Calculated properties

With MACE-MPA-0 (machine-learned potential), we obtain for the (0 1 0) surface plane of monoclinic barium orthosilicate (Ba2SiO4) [P2_1/m] (11.4 Å slab) a specific surface energy of 0.60 J m-2.
Calculations on the (001) surface of SiSn [Fmmm] (5.5 Å film, hydrogen-capped) with HSE12s (remark: doubtful: this k-mesh is coarse for a metal) yield a valence band maximum below the vacuum level of 5.22 eV.
With HSE, we obtain for HfZr3O8 [P422] a crystallographic density Dx of 7.288 g/cm3, a ⟨dNN⟩ of 2.075 angstrom, a length of lattice vector a of 5.105 angstrom, a c of 5.072 angstrom, an average nearest-neighbor distance around Zr (CN = 4) of 2.101 angstrom and an average nearest-neighbor distance around Hf (CN = 4) of 2.197 angstrom.
With DFT-LDA, we obtain for neutral V_Zn in monoclinic Tl2ZnI4 [P2_1] (28 atoms per supercell, pure elements as reference) (remark: doubtful: it includes the strain energy of another functional's geometry) an E_form of 3.07 eV.
With r2SCAN+rVV10, we obtain for neutral V_Cu in rhombohedral Cu2Cr3SbS8 [R-3m] (28-atom supercell) an electronic DOS in a window of about ±0.4 eV centered on the Fermi energy of 0.345 states/eV per atom, a spin polarization around the Fermi energy of 46.92 %, a total magnetization of the cell of 16.98 Bohr magnetons and a maximum site-projected spin moment of 2.849 Bohr magnetons.
With r2SCANh, we obtain for cubic double perovskite strontium aluminum tantalate a calculated width of the largest electronic gap close to EF of 4.950 eV and a calculated HOMO-LUMO gap of 4.950 eV.
With GGA-PBEsol, we obtain for tetragonal ZrRhPdAl [I-4m2] an E_form of -0.87 eV per atom.
Calculations on Ge substituting for P in Zn2PN3 [Cmc21] (1 in 6) with GGA-PBEsol yield a substitution energy of 3.00 eV.
With HSE, we obtain for Au_Ag in monoclinic MgAg2SiSSe3 [Cm] (sublattice concentration 1/8) a calculated width of the largest electronic gap close to EF of 1.912 eV and a calculated HOMO-LUMO gap of 1.912 eV.
With LAK, we obtain for trigonal Nb4TeS7 [P3m1] (remark: doubtful: it includes the strain energy of another functional's geometry) a mixing energy relative to NbTe2 and NbS2 in the P-3m1 structure of 6.457 meV per atom.
With GGA-PBEsol, we obtain for trigonal BeCdSeTe [P3m1] a length of lattice vector a of 4.105 angstrom, a c of 6.847 angstrom, a crystallographic density Dx of 5.452 g/cm3, a ⟨dNN⟩ of 2.379 angstrom and an average nearest-neighbor distance around Cd (CN = 4) of 2.650 angstrom.
With GGA-PBEsol, we obtain for rhombohedral LiLuTe2 [R-3m] a stiffness matrix element C13 of 20.04 GPa, a stiffness matrix element C33 of 58.76 GPa, a stiffness matrix element C44 of 20.66 GPa, a Voigt-Reuss-Hill Poisson ratio ν_VRH of 0.234, a speed of sound (longitudinal, polycrystalline) of 3.179 km/s and a S-wave velocity of the polycrystalline material of 1.873 km/s.